First-principles data

M-phase (P21/c) Hf0.5Zr0.5O2 (001) film with 6 layers of metal ions and vacuum on both sides, Hf and Zr alternating from plane to plane, clean and uncapped
functional: r2SCAN+rVV10
remark: not checked against measurements
surface energy σ (mean of both faces): 1.92 J/m²
energy measured from that of the bulk P21/c monoclinic structure: 532.9 meV per cation
parent-crystal ΔE vs. bulk monoclinic (P21/c): 0.4 meV per cation
vacuum-level difference ΔE_vac between the two sides (absolute value): 0.10 eV

free-standing (010) slab of polar orthorhombic (Pca21) HfO2 with 6 cation layers, polar axis: c, adsorbed HF: 2 per face, cell area: 26 Å²
functional: PBEsol on r2SCAN+rVV10 geometries
remark: not checked against measurements
surface energy σ (mean of both faces, relative to the crystal and free HF at 0 K): -0.82 J/m²
formation energy relative to monoclinic P21/c bulk and gas-phase HF at 0 K: -163.6 meV per cation
parent-crystal ΔE vs. bulk monoclinic (P21/c): 60.0 meV per cation
adsorption energy per HF relative to the bare film (negative if favorable): -2.244 eV

CoSi2(153) surface, CaF₂ structure, non-reconstructed, cut off-axis from (111), complete Si–Co–Si sandwich atop each terrace, step-edge termination with the next-to-lowest PBEsol energy midway between the Si-rich and Co-rich limits, fewest neighbors on Si (5), no excess of either element
functional: RPBE on rescaled PBEsol geometries
remark: not checked against measurements
surface energy σ: 1.76 J/m²

freestanding ZrO2 membrane with (110) faces and 2 cation layers, derived from the tetragonal P42/nmc polymorph, Miller indices referred to a 3.6 × 3.6 × 5.2 Å cell, clean surface, symmetry-constrained
functional: r2SCAN on r2SCAN+rVV10 geometries
remark: not checked against measurements; keeps its phase only while its symmetry is held
surface energy σ (mean of both faces): 2.69 J/m²
energy measured from that of the bulk P21/c monoclinic structure: 2303.8 meV per cation
vacuum-level difference ΔE_vac between the two sides (absolute value): 0.00 eV

unsupported (110) thin film of fluorite-structured CeO2 (Fm-3m) with 3 cation layers, clean surface
functional: PBEsol on r2SCAN+rVV10 geometries
remark: not checked against measurements
surface energy σ (mean of both faces): 1.23 J/m²
energy relative to the bulk cubic (fluorite, Fm-3m) phase: 1067.3 meV per cation
vacuum-level difference ΔE_vac between the two sides (absolute value): 0.00 eV

Rh2Si(101) surface (space group No. 62), outer planes as cut: Rh/Si/Rh/Rh at depths of 0.0/0.2/0.6/1.4 Å, axes: 5.5 × 3.9 × 7.4 Å
functional: rev-vdW-DF2
remark: not checked against measurements
surface energy σ: 2.47 J/m²

NiSi(102) surface (space group No. 62), outer planes as cut: Si/Si/Ni/Si at depths of 0.0/0.1/0.3/0.4 Å, axes: 5.2 × 3.4 × 5.6 Å
functional: optB88-vdW//rev-vdW-DF2
remark: not checked against measurements
surface energy σ (at mid-range chemical potentials): 2.29 J/m²

Co(01-14) surface (space group No. 194), miscut from (0001), without reconstruction
functional: RPBE on rescaled PBEsol geometries
remark: not checked against measurements
surface energy σ: 2.20 J/m²
experiment: Co (Fm-3m): mean surface energy 2.282 J/m² (high temperature, near melting point)

cubic MgO (210) slab model (rock salt, Fm-3m, 5 cation layers, no substrate), clean surface
functional: LDA on r2SCAN+rVV10 geometries
remark: not checked against measurements
surface energy σ (mean of both faces): 2.04 J/m²
energy relative to the bulk rock salt (Fm-3m) phase: 999.8 meV per cation
vacuum-level difference ΔE_vac between the two sides (absolute value): 0.00 eV

unsupported (01-12) slab of corundum-type α-Ga2O3 (space group R-3c) containing 6 cation layers, indices defined for lattice constants 5.0, 5.0, 13.4 Å, nothing adsorbed
functional: r2SCAN on r2SCAN+rVV10 geometries
remark: not checked against measurements
surface energy σ (mean of both faces): 1.54 J/m²
energy relative to the bulk β (C2/m) phase: 454.4 meV per cation
energy of the crystal that it was cut from relative to the bulk β (C2/m) phase: 28.6 meV per cation
vacuum-level difference ΔE_vac between the two sides (absolute value): 0.00 eV

isolated slab of 4 cation layers cleaved from bulk rutile SnO2 (P42/mnm) along the (100) plane, clean surface
functional: r2SCAN+rVV10
remark: not checked against measurements
surface energy σ (mean of both faces): 1.68 J/m²
energy with the rutile-structured bulk (P42/mnm) taken as zero: 795.7 meV per cation
vacuum-level difference ΔE_vac between the two sides (absolute value): 0.01 eV

NiAl (space group Pm-3m), (4 4 -1) surface, unreconstructed, vicinal to (110), lowest-energy edge termination in PBEsol at midway chemical potentials, whose least coordinated atom is Al with 7 neighbours, with 0.5 more Al atoms per period than the crystal and its terraces would have
functional: LDA on rescaled PBEsol geometries
remark: not checked against measurements
surface energy σ (chemical potentials midway between the pure elements' limits): 2.01 J/m²

Pd2Si(10-10) surface (space group No. 189), outer planes as cut: Pd/Pd2Si/Pd/Si at depths of 0.0/1.5/3.0/3.4 Å
functional: RPBE//rev-vdW-DF2
remark: not checked against measurements
surface energy σ (at mid-range chemical potentials): 1.33 J/m²

isolated slab of 6 cation layers cleaved from bulk rutile GeO2 (P42/mnm) along the (101) plane, 2×1 supercell, 2 HCl adsorbed on each surface per 46 Å² cell
functional: PBEsol on r2SCAN+rVV10 geometries
remark: not checked against measurements
surface energy σ (mean of both faces, relative to the crystal and free HCl at 0 K): 0.59 J/m²
E − E(bulk P42/mnm rutile + free HCl) at 0 K: 141.4 meV per cation
adsorption energy per HCl relative to the bare film (negative if favorable): -1.475 eV

ScSi(010) surface (space group No. 63), outer planes as cut: Sc/Si/Si/Sc at depths of 0.0/0.6/2.2/2.7 Å, axes: 4.0 × 9.9 × 3.7 Å
functional: r2SCAN+rVV10//rev-vdW-DF2
remark: not checked against measurements
surface energy σ: 1.39 J/m²

RhSi(111) surface (space group No. 62), outer planes as cut: Si/Rh/Rh/Si at depths of 0.0/0.8/1.1/1.9 Å, axes: 5.6 × 3.1 × 6.4 Å
functional: rev-vdW-DF2
remark: not checked against measurements; the surface reconstructs far from this termination
surface energy σ: 2.25 J/m²

Ir (space group Fm-3m), (111) surface
functional: r2SCAN+rVV10//rev-vdW-DF2
remark: not checked against measurements
surface energy σ: 2.97 J/m²

MoSi2, (1 1 -1) facet, C11b structure, unreconstructed, vicinal to (110), third lowest-energy edge termination in PBEsol at midway chemical potentials, whose least coordinated atom is Mo with 5 neighbours, with 1 fewer Si atom per period than the crystal and its terraces would have
functional: DFT (PBEsol)
remark: not checked against measurements
surface energy σ (chemical potentials midway between the pure elements' limits): 3.01 J/m²

VSi2(10-12) surface (space group No. 180), outer planes as cut: VSi/Si/Si2/Si at depths of 0.0/0.4/0.8/1.3 Å
functional: r2SCAN+rVV10//rev-vdW-DF2
remark: not checked against measurements
surface energy σ (at mid-range chemical potentials): 2.87 J/m²

freestanding (10-10)-oriented film of wurtzite AlN (P63mc, 6 cation layers thick), 2×1 supercell, 1 H2O adsorbed on each surface per 31 Å² cell
functional: r2SCAN+rVV10
remark: this method missed its lab check
surface energy σ (mean of both faces, relative to the crystal and free H2O at 0 K): 0.58 J/m²
adsorption energy per H2O relative to the bare film (negative if favorable): -3.967 eV

ZrAl3 (space group I4/mmm), (103) surface, outer planes as cut: Al/Al/Zr/Al at depths of 0.0/0.4/0.8/1.2 Å, axes: 4.0 × 4.0 × 17.3 Å
functional: optB88-vdW//rev-vdW-DF2
remark: not checked against measurements
surface energy σ (at mid-range chemical potentials): 2.04 J/m²

a free-standing (10-10) film of 5 cation layers cut from wurtzite (P63mc) ZnO, bare
functional: one-shot HSE06 on r2SCAN+rVV10 orbitals and geometries
remark: not checked against measurements
surface energy σ (mean of both faces): 1.01 J/m²
energy relative to bulk wurtzite (P63mc): 211.9 meV per cation

CuAl2(100) surface (space group No. 140), outer planes as cut: Al2/Al2/Cu2/Al2 at depths of 0.0/1.1/2.1/3.0 Å, axes: 6.0 × 6.0 × 4.9 Å
functional: rev-vdW-DF2
remark: not checked against measurements
surface energy σ (at mid-range chemical potentials): 1.27 J/m²
surface energy σ (Al-poor limit): 1.30 J/m²
surface energy σ (Al-rich limit): 1.24 J/m²

unsupported (11-20) slab of corundum-type α-Al2O3 (space group R-3c) containing 6 cation layers, indices for (a, b, c) = (4.8, 4.8, 13.0) Å, 5 H2O(ads) per 36 Å² on each side
functional: r2SCAN+rVV10
remark: this method missed its lab check
surface energy σ (mean of both faces, relative to the crystal and free H2O at 0 K): -0.84 J/m²
adsorption energy per H2O relative to the bare film (negative if favorable): -1.495 eV